Computed values

When a Pd<sub>i</sub> center in tetragonal rutile SnO<sub>2</sub> (in the lowest-energy configuration along its migration path) is calculated with DFT-PBEsol (remark: not checked against measurements), the charge-state +2 relaxation volume, Fermi level pinned to the valence band edge is 13.1 Å^3 and the relaxation volume for q = +2, E<sub>F</sub> at the CBM is 30.2 Å^3.

We ran DFT-r2SCAN on Te on Si's site next to interstitial C in diamond cubic Si (space group Fd-3m) (in its lowest form at each charge) and found that its charge-state +2 relaxation volume, Fermi level pinned to the valence band edge is 19.7 Å^3, its relaxation volume for q = +2, E<sub>F</sub> at the CBM is 14.1 Å^3, its (dE_f/dε_∥)_min over orientations, (001) biaxial strain, tension positive, q = +2, E<sub>F</sub> = E<sub>VBM</sub> is -265 meV/%, its (dE_f/dε_∥)_max over orientations, (001) biaxial strain, tension positive, q = +2, E<sub>F</sub> = E<sub>VBM</sub> is -32 meV/%, its strain derivative of the defect formation energy for uniaxial stress along [110] (tensile strain positive), charge state +2, E<sub>F</sub> at the VBM, minimum over defect orientations is -159 meV/% and its maximum strain derivative of the defect formation energy over orientations, uniaxial tension along [110], charge state +2, Fermi level at the VBM is 19 meV/%.

When the B<sub>Si</sub>–Be<sub>Si</sub> complex in 4H-SiC (global-minimum configuration found for each charge state) is calculated with DFT-HSE06 (remark: not checked against measurements), the Ω<sub>rel</sub> at q = 0 is -5.8 Å^3, the dE_f/dε for biaxial strain in the (001) plane, tension positive, q = 0 is 202 meV/%, the strain derivative of the defect formation energy for uniaxial stress along [100] (tensile strain positive), charge state 0, minimum over defect orientations is 29 meV/% and the maximum ∂E<sub>form</sub>/∂ε over orientations, uniaxial tension along [100] with lateral relaxation, charge state 0 is 126 meV/%.

We ran DFT-HSE06 on the P<sub>Si</sub>–P<sub>Si</sub> complex in zircon-type HfSiO<sub>4</sub> (global-minimum configuration found for each charge state) (remark: the pair may not be bound; not checked against measurements) and found that its charge-state -2 relaxation volume, Fermi level pinned to the valence band edge is 9.0 Å^3, its relaxation volume for q = -2, E<sub>F</sub> at the CBM is 1.1 Å^3, its sensitivity of the defect formation energy to biaxial tensile strain in the (001) plane, charge state -2, electron chemical potential at the VBM is -148 meV/%, its strain derivative of the defect formation energy for uniaxial stress along [100] (tensile strain positive), charge state -2, E<sub>F</sub> at the VBM, minimum over defect orientations is -77 meV/% and its maximum strain derivative of the defect formation energy over orientations, uniaxial tension along [100], charge state -2, Fermi level at the VBM is -63 meV/%.

When C on O's site next to Ca on Al's site in α-Al2O3 (space group R-3c) (in its lowest form at each charge) is calculated with DFT-HSE06 (remark: not checked against measurements), the charge-state +1 relaxation volume, Fermi level pinned to the valence band edge is 18.5 Å^3, the relaxation volume for q = +1, E<sub>F</sub> at the CBM is 26.7 Å^3, the sensitivity of the defect formation energy to biaxial tensile strain in the (001) plane, charge state +1, electron chemical potential at the VBM is -260 meV/%, the strain derivative of the defect formation energy for uniaxial stress along [100] (tensile strain positive), charge state +1, E<sub>F</sub> at the VBM, minimum over defect orientations is -125 meV/% and the maximum strain derivative of the defect formation energy over orientations, uniaxial tension along [100], charge state +1, Fermi level at the VBM is -71 meV/%.

We ran DD-r2SCAN on Ta on Hf's site next to interstitial H in HfZrO4 (space group Pc) (an ordered alloy, in its lowest form at each charge) (remark: not checked against measurements) and found that its Ω<sub>rel</sub> at q = 0 is -1.2 Å^3, its dE_f/dε for biaxial strain in the (001) plane, tension positive, q = 0 is 25 meV/% and its formation energy change per unit tensile strain under [100] uniaxial stress, defect charge 0 is 26 meV/%.

We ran DD-r2SCAN on the Sc<sub>Hf</sub>–Sc<sub>Hf</sub> complex in monoclinic HfO<sub>2</sub> (global-minimum configuration found for each charge state) (remark: not checked against measurements) and found that its Ω<sub>rel</sub> at q = 0 is 0.5 Å^3, its dE_f/dε for biaxial strain in the (001) plane, tension positive, q = 0 is -25 meV/% and its formation energy change per unit tensile strain under [100] uniaxial stress, defect charge 0 is -35 meV/%.

We ran DD-r2SCAN on the Ge<sub>Zr</sub>–La<sub>Zr</sub> complex in monoclinic ZrO<sub>2</sub> (space group P2<sub>1</sub>/c) (global-minimum configuration found for each charge state) (remark: the pair may not be bound; not checked against measurements) and found that its charge-state -3 relaxation volume, Fermi level pinned to the valence band edge is 31.1 Å^3, its relaxation volume for q = -3, E<sub>F</sub> at the CBM is 30.2 Å^3, its sensitivity of the defect formation energy to biaxial tensile strain in the (001) plane, charge state -3, electron chemical potential at the VBM is -349 meV/% and its strain derivative of the defect formation energy under uniaxial tension along [100], charge state -3, Fermi level at the VBM is -284 meV/%.

We ran DFT-HSE06 on a Co<sub>In</sub> center in zinc-blende InP (global-minimum configuration found for each charge state) and found that its charge-state -1 relaxation volume, Fermi level pinned to the valence band edge is -13.9 Å^3, its relaxation volume for q = -1, E<sub>F</sub> at the CBM is -28.1 Å^3, its sensitivity of the defect formation energy to biaxial tensile strain in the (001) plane, charge state -1, electron chemical potential at the VBM is 56 meV/% and its strain derivative of the defect formation energy under uniaxial tension along [110], charge state -1, Fermi level at the VBM is 28 meV/%.

When the Hf<sub>Al</sub>–H<sub>i</sub> complex in wurtzite AlN (global-minimum configuration found for each charge state) is calculated with DFT-HSE06 (remark: not checked against measurements), the Ω<sub>rel</sub> at q = 0 is 10.9 Å^3, the dE_f/dε for biaxial strain in the (001) plane, tension positive, q = 0 is -225 meV/%, the strain derivative of the defect formation energy for uniaxial stress along [100] (tensile strain positive), charge state 0, minimum over defect orientations is -90 meV/% and the maximum ∂E<sub>form</sub>/∂ε over orientations, uniaxial tension along [100] with lateral relaxation, charge state 0 is -59 meV/%.

When the Zn<sub>Ga</sub>–Li<sub>i</sub> complex in beta-Ga<sub>2</sub>O<sub>3</sub> (space group C2/m) (global-minimum configuration found for each charge state) is calculated with DD-r2SCAN (remark: not checked against measurements), the charge-state +2 relaxation volume, Fermi level pinned to the valence band edge is 12.4 Å^3 and the relaxation volume for q = +2, E<sub>F</sub> at the CBM is 26.8 Å^3.

When a Zr<sub>i</sub> center in quartz-type GeO<sub>2</sub> (in the lowest-energy configuration along its migration path) is calculated with DFT-r2SCAN (remark: a rival form or path lies close; an unsure charge correction; not checked against measurements), the charge-state +4 relaxation volume, Fermi level pinned to the valence band edge is -7.2 Å^3 and the relaxation volume for q = +4, E<sub>F</sub> at the CBM is 19.5 Å^3.